At the r2SCAN level, SnLiK (I4/mmm, #139) shows a color coordinate L* of 58, an a* coordinate in CIELAB color space of -1, a CIE b* of -13 and a CIE 1976 a,b chroma of 13.
At the r2SCAN level, PtNi2Y2 (Immm, #71) shows a second-order elastic constant C44 of 17.5 GPa, a second-order elastic constant C55 of 14.0 GPa and a second-order elastic constant C66 of 57.0 GPa.
At the r2SCAN level, TcAg2F6 (P4_2/mnm, #136) shows a DOS effective mass md* of the conduction band of 2.6 m₀, a CB effective density of states at room temperature of 1.1e+20 cm⁻³, a ΔE to next CB (same spin) of 0.10 eV, a separation between the spin-up and spin-down conduction band minima of 0.29 eV, a hole effective mass of 5.8 m₀ and a hole density-of-states effective mass of 6.6 m₀.
According to r2SCAN+U, PuAuBi2O8 (P-1, #2) has an unsigned on-site spin magnetic moment (Pu, w/ SOC) of 0.94 μB and a total spin magnetic moment with spin-orbit coupling of 0.95 μB per formula unit.
According to r2SCAN, Au5Sb (Cmmm, #65) has a ρλ product along the least favorable axis of 15.3 ×10⁻¹⁶ Ω m².
At the r2SCAN+U level, CrAsO4 (Pnma, #62) shows an average on-site plus induced spin moment μs per Cr of 3 μB.
At the r2SCAN level, BaPtZn2Ga (Imm2) shows a principal component of the electric field gradient at the barium site of 4.15 ×10²¹ V/m², an EFG asymmetry parameter η at the Ba site of 0.91, a modulus of the barium nuclear quadrupole coupling e²Qq/h of 23.7 MHz, a highest pure quadrupole resonance frequency of barium of 13.4 MHz, a principal component of the electric field gradient at the gallium site of 5.04 ×10²¹ V/m² and an EFG asymmetry parameter η at the Ga site of 0.10.
According to r2SCAN, Al3W2Ge (P1, #1) (remark: metallic, and in good metals electrons carry most of the heat) has a Pugh's ratio B/G of 1.76, a speed of sound (longitudinal) of 5.75 km/s, a S-wave velocity VS of 3.27 km/s, a mean sound speed of 3.63 km/s, a Debye characteristic temperature of 438 K and a glass limit of κ_lat of 1.1 W m⁻¹ K⁻¹.
According to r2SCAN+U, PuYO4 (P4/mmm, #123) has a principal component of the electric field gradient at the yttrium site of -2.16 ×10²¹ V/m², an EFG asymmetry parameter η at the Y site of 0.00, a principal component of the electric field gradient at the oxygen site of -3.66 ×10²¹ V/m², an EFG asymmetry parameter η at the O site of 0.89, a modulus of the oxygen nuclear quadrupole coupling e²Qq/h of 2.27 MHz and a highest pure quadrupole resonance frequency of oxygen of 0.610 MHz.
According to r2SCAN, In3Pt2Ca (Pn-3m, #224) has a principal component of the electric field gradient at the calcium site of 0.00 ×10²¹ V/m², a principal component of the electric field gradient at the indium site of -4.63 ×10²¹ V/m², an EFG asymmetry parameter η at the In site of 0.00, a modulus of the indium nuclear quadrupole coupling e²Qq/h of 86.5 MHz and a highest pure quadrupole resonance frequency of indium of 14.4 MHz.
At the r2SCAN level, CdMg3Ca2 (P6_3/mmc, #194) shows a width of the photon-energy range with hyperbolic dispersion of 0.00 eV and a mean imaginary part of the interband dielectric function from 800 to 2500 nm of 44.
At the r2SCAN level, AuRhTeO6 (P-31c) shows a rate of change of the band gap with pressure of 17.1 meV/GPa, a calculated change in band gap per unit volumetric strain of -2.23 eV, a calculated logarithmic volume derivative of the minimum direct bandgap of -2.23 eV, a logarithmic volume derivative of the magnetic moment of -1.53 and a bulk modulus of 130 GPa.